crystal, theory, remark, result
P63/mmc BaAgP(10-10) on P4/nmm AcOBr(001), r2SCAN+rVV10, -, work of separation 0.42 J/m²; shortest distance across 2.84 Å; interface dipole 0.25 eV
R-3m RbSmS2(10-14) on Imma Zn2SnO4(001) [spinel (100)], r2SCAN+rVV10, -, work of separation 1.24 J/m²; shortest distance across 2.21 Å; interface dipole -0.39 eV
TiS/Ge(001) contact, r2SCAN with HSE06 band edges, this method failed its lab check, electron barrier 0.62 eV; hole barrier 0.03 eV
Fm-3m TiN(100) on P6/mmm HfB2(10-11), r2SCAN+rVV10, -, work of separation 2.03 J/m²; shortest distance across 2.35 Å; contact potential -1.49 eV
cubic Li3Sb(100) with a monoclinic Ag2SiS3(001) overlayer, r2SCAN+rVV10, -, work of separation 1.57 J/m²; shortest distance across 2.50 Å; interface dipole 1.20 eV
triclinic HfZrO4(001) [baddeleyite (001)] with a spinel MgIn2S4(100) overlayer, r2SCAN+rVV10, -, work of separation 1.04 J/m²; shortest distance across 1.97 Å; interface dipole 0.08 eV
ZrTe3 on Si(111), r2SCAN with HSE06 band edges, this method failed its lab check, electron barrier 0.70 eV; hole barrier 0.42 eV
orthorhombic Si2N2O(110) with a hexagonal TaSi2(10-11) overlayer, r2SCAN+rVV10, this method failed a lab check: work of separation, work of separation 2.01 J/m²
Amm2 BaTiO3(100) on P63/mmc CuAlO2(10-10), r2SCAN+rVV10, -, work of separation 1.00 J/m²; shortest distance across 1.93 Å
β-(In0.25Ga0.75)2O3/β-(In0.125Ga0.875)2O3 heterojunction on a (001) β-(In0.25Ga0.75)2O3 substrate, a dielectric-dependent hybrid+SOC, this method failed a lab check: barrier for holes, hole barrier from the first layer into the second 0.028 eV
monolayer SnSe2 on Sb(01-12), r2SCAN+rVV10 with HSE06 band edges, "this method failed a lab check: a barrier's change between two contacts, against spectra", electron barrier 0.139 eV; hole barrier 1.296 eV
Rh(111)/wurtzite-type ZnO(11−20), r2SCAN+rVV10, -, spacing 2.08 Å